Computed values

Formula, Space group, Case, expt., Theory, E_vac − E_VBM [eV]
(010)-oriented ZrMg2B4O10 surface, Pc, -, -, r2SCAN meta-GGA, 7.32
(100)-oriented FePO4 surface, I41/amd, -, -, r2SCAN+U, 8.14
Cu3Ti2TaO8 (copper titanium tantalum oxide), C2, (001) surface plane, -, r2SCAN meta-GGA, 4.74
TlCu3Ti2S5 (thallium copper titanium sulfide), Cmcm, (130) surface plane, -, r2SCAN meta-GGA, 4.13
(110)-oriented Ge surface, I-42d, -, "Ge (Fd-3m): ionisation energy 4.8 eV (300 K, photoelectric threshold)", r2SCAN meta-GGA, 4.59
BaMo3O10 (barium molybdenum oxide), P21/c, (100) surface plane, -, r2SCAN meta-GGA, 7.63
(010)-oriented MoB2O6 surface, Pmn21, -, -, r2SCAN meta-GGA, 8.08
(001)-oriented tetragonal YLiO2 surface, -, -, -, r2SCAN meta-GGA, 4.01